Calculated properties

ZnAl2SnN4 (Pm, #6), (001) biaxial strain, ε = +2% / DFT (PBEsol) / elastic strain energy: 9.334 meV/atom / avg. in-plane stress (+ = tension): 6.526 GPa
Fe2Pt5Ni3 (C2/m, #12), [010] axis strained uniaxially by +2% / MACE-MPA-0 (machine-learned potential) / elastic strain energy: 2.157 meV/atom / uniaxial stress (+ tensile, − compressive): 2.575 GPa
CaMgMo2N6 (P1, #1), (010) biaxial strain, ε = +2% / r2SCAN meta-GGA / elastic strain energy: 5.519 meV/atom / avg. in-plane stress (+ = tension): 3.365 GPa
Ge5Se7 (C2/m, #12), +3% uniaxial deformation along [100], cell otherwise fixed / r2SCAN meta-GGA / elastic strain energy: 2.761 meV/atom / uniaxial stress (+ tensile, − compressive): 1.289 GPa
Rb2MgCdF6 (Fm-3m, #225), (001) biaxial strain, ε = +2% / SevenNet-l3i5+D3(BJ) (machine-learned potential) / elastic strain energy: 4.858 meV/atom / avg. in-plane stress (+ = tension): 2.392 GPa
LaAg2O4 (I41/a, #88), (001) biaxial strain, ε = +1.5% / SG4 / elastic strain energy: 2.788 meV/atom / avg. in-plane stress (+ = tension): 2.411 GPa
ScZrBi (I4/mmm, #139), -4.5% biaxial (110) strain at constant perpendicular cell length / MACE-MPA-0 (machine-learned potential) / elastic strain energy: 66.84 meV/atom / avg. in-plane stress (+ = tension): -11.29 GPa
In2Ga2P3Sb (Cm, #8), (010) biaxial strain, ε = -1.5% / MACE-MPA-0 (machine-learned potential) / elastic strain energy: 3.889 meV/atom / avg. in-plane stress (+ = tension): -1.610 GPa
Li4UO5 (I4/m, #87), (001) biaxial strain, ε = +2.25% / r2SCAN+rVV10+SOC / elastic strain energy: 4.877 meV/atom / avg. in-plane stress (+ = tension): 3.320 GPa
AgCuInGaSe4 (I-4, #82), +3% biaxial (100) strain at constant perpendicular cell length / SOGGA / elastic strain energy: 16.57 meV/atom / avg. in-plane stress (+ = tension): 3.529 GPa
chalcopyrite ZnGeAs2, (100) biaxial strain, ε = +1% / r2SCAN meta-GGA / elastic strain energy: 1.603 meV/atom / avg. in-plane stress (+ = tension): 1.139 GPa
NaTaF6 (Fm-3m, #225), (111) biaxial strain, ε = +2% / r2SCAN meta-GGA / elastic strain energy: 0.645 meV/atom / avg. in-plane stress (+ = tension): 0.445 GPa
CdGa4Sb4Se (R3m, #160), (0001) biaxial strain, ε = +1.6% / N12 / elastic strain energy: 4.341 meV/atom / avg. in-plane stress (+ = tension): 1.637 GPa
PbSnMgTe3 (Imm2, #44), (100) biaxial strain, ε = +2% / DFT (PBEsol) / elastic strain energy: 6.270 meV/atom / avg. in-plane stress (+ = tension): 1.617 GPa
Fe2P-type Pd2Si, (10-10) biaxial strain, ε = +2% / PET-OMAD-S (machine-learned potential) / elastic strain energy: 5.609 meV/atom / avg. in-plane stress (+ = tension): 2.955 GPa
MgHg3S4 (R3m), +2% uniaxial strain along [1-100], other dimensions held / DFT (PBEsol) / elastic strain energy: 2.571 meV/atom / uniaxial stress (+ tensile, − compressive): 1.730 GPa